DFT results

r²SCAN run on chalcopyrite zinc germanium dinitride finished: average electron effective mass = 0.19 mₑ